Calculated properties

| Crystal | Symmetry | Functional | E(VB) − E(VB−1) [eV] |
|---|---|---|---|
| LaAlWO$_{6}$ | #149 | r2SCAN | 0.07 |
| NaAlSn$_{2}$F$_{8}$ | #2 | r2SCAN | 0.38 |
| La$_{2}$AgGaTe$_{5}$ | #36 | r2SCAN+rVV10 | 0.03 |
| Ga$_{2}$SiF$_{6}$ | #225 | r2SCAN | 0.00 |
| CuScTe2 | C2/m | r2SCAN+rVV10 | 0.02 |
| Na5AuSb2 | R-3m | r2SCAN+rVV10 | 0.00 |
| C2H9N4NaO3S | P-1 | r2SCAN+rVV10 | 0.00 |
| NaBi(SeO4)2 | C2/m | r2SCAN | 0.43 |
| half-Heusler ThRhSb | - | r2SCAN+rVV10 | 0.00 |
| La$_{3}$YS$_{6}$ | #148 | r2SCAN+rVV10 | 0.00 |
| K$_{5}$AgO$_{2}$S | #123 | r2SCAN+rVV10 | 0.00 |
| SrGaAtO$_{6}$ | #163 | r2SCAN | 0.00 |
| Rb$_{3}$B$_{6}$O$_{10}$Cl | #160 | r2SCAN | 0.02 |
| As2 Li3 Sm1 | P-3m1, no. 164 | r2SCAN | 0.15 |
| CsSrIrH$_{6}$ | #149 | r2SCAN | 0.00 |
| FrCeAuS$_{3}$ | #63 | r2SCAN+rVV10 | 0.00 |
| KHS4 | P-1 | r2SCAN+rVV10 | 0.31 |
| Tl$_{2}$Y$_{2}$TiS$_{6}$ | #12 | r2SCAN+rVV10 | 0.67 |
| Y$_{2}$Ag$_{3}$BiSe$_{6}$ | #12 | r2SCAN | 0.36 |
| SrBiF5 | C2/c | r2SCAN | 0.30 |
| RbBa$_{2}$ReN$_{4}$ | #31 | r2SCAN | 0.00 |
| LiAlSeS | Cc | r2SCAN | 0.16 |
| NbFeSb half-Heusler | - | r2SCAN | 0.00 |
| C12H14I2N2 | P21/c | r2SCAN+rVV10 | 0.00 |